La<sub>5</sub>Ru<sub>2</sub>In (I4/mcm) by r²SCAN -> lanthanum 5d occupation number per atom 2.1, La 5d-band center vs. E<sub>F</sub> (occupied states) -1.83 eV, lanthanum 4f occupation number per atom 0.2, La 4f-band center vs. E<sub>F</sub> (occupied states) -1.49 eV, ruthenium 4d occupation number per atom 7.4, Ru 4d-band center vs. E<sub>F</sub> (occupied states) -2.02 eV
La<sub>3</sub>Cu<sub>8</sub>Zn (P3m1) by r²SCAN -> lanthanum 5d occupation number per atom 2.8, La 5d-band center vs. E<sub>F</sub> (occupied states) -2.43 eV, lanthanum 4f occupation number per atom 0.2, La 4f-band center vs. E<sub>F</sub> (occupied states) -1.92 eV, copper 3d occupation number per atom 9.7, Cu 3d-band center vs. E<sub>F</sub> (occupied states) -3.11 eV
KFe2Mo2O10H3 (C2/m) by r²SCAN+U -> potassium 3p occupation number per atom 6.0, centroid of the occupied K 3p PDOS (E<sub>VBM</sub> = 0) -12.59 eV, iron 3d occupation number per atom 6.1, centroid of the occupied Fe 3d PDOS (E<sub>VBM</sub> = 0) -3.30 eV, molybdenum 4d occupation number per atom 3.4, centroid of the occupied Mo 4d PDOS (E<sub>VBM</sub> = 0) -5.68 eV
ReNClF<sub>5</sub> (P2<sub>1</sub>/m) by r²SCAN+rVV10 -> fluorine 2p occupation number per atom 5.5, centroid of the occupied F 2p PDOS (E<sub>VBM</sub> = 0) -3.52 eV
Ca<sub>2</sub>MnPt<sub>2</sub> (Immm) by r²SCAN -> manganese 3d occupation number per atom 5.5, Mn 3d-band center vs. E<sub>F</sub> (occupied states) -3.55 eV, platinum 5d occupation number per atom 9.3, Pt 5d-band center vs. E<sub>F</sub> (occupied states) -3.36 eV
ScHf<sub>5</sub>Co<sub>6</sub> (Immm) by r²SCAN -> scandium 3d occupation number per atom 1.9, Sc 3d-band center vs. E<sub>F</sub> (occupied states) -2.13 eV, hafnium 5d occupation number per atom 3.2, Hf 5d-band center vs. E<sub>F</sub> (occupied states) -2.56 eV, cobalt 3d occupation number per atom 7.8, Co 3d-band center vs. E<sub>F</sub> (occupied states) -2.37 eV
Sr<sub>3</sub>Ni<sub>4</sub>Cu<sub>4</sub> (I-43m) by r²SCAN -> nickel 3d occupation number per atom 9.0, Ni 3d-band center vs. E<sub>F</sub> (occupied states) -1.33 eV, copper 3d occupation number per atom 9.8, Cu 3d-band center vs. E<sub>F</sub> (occupied states) -2.59 eV
ZrCoGe<sub>2</sub> (P4/nmm) by r²SCAN -> germanium 4p occupation number per atom 2.9, Ge 4p-band center vs. E<sub>F</sub> (occupied states) -3.32 eV
Y<sub>2</sub>Pd<sub>4</sub>AlSi<sub>3</sub> (P-4m2) by r²SCAN -> yttrium 4d occupation number per atom 2.0, Y 4d-band center vs. E<sub>F</sub> (occupied states) -2.50 eV, palladium 4d occupation number per atom 9.2, Pd 4d-band center vs. E<sub>F</sub> (occupied states) -4.12 eV, aluminum 3p occupation number per atom 2.2, Al 3p-band center vs. E<sub>F</sub> (occupied states) -3.49 eV
SrAg<sub>2</sub>ZnIn (Imm2) by r²SCAN -> indium 5p occupation number per atom 3.0, In 5p-band center vs. E<sub>F</sub> (occupied states) -2.32 eV
C<sub>8</sub>H<sub>10</sub>CdK<sub>2</sub>N<sub>2</sub> (C2/c) by r²SCAN+rVV10 -> nitrogen 2p occupation number per atom 4.4, centroid of the occupied N 2p PDOS (E<sub>VBM</sub> = 0) -3.83 eV, hydrogen 1s occupation number per atom 0.5, centroid of the occupied H 1s PDOS (E<sub>VBM</sub> = 0) -6.29 eV
Zr2Zn2Ga (C2/m) by r²SCAN -> zirconium 4d occupation number per atom 3.3, Zr 4d-band center vs. E<sub>F</sub> (occupied states) -1.52 eV, zinc 3d occupation number per atom 9.9, Zn 3d-band center vs. E<sub>F</sub> (occupied states) -7.31 eV, gallium 4s occupation number per atom 1.3, Ga 4s-band center vs. E<sub>F</sub> (occupied states) -6.87 eV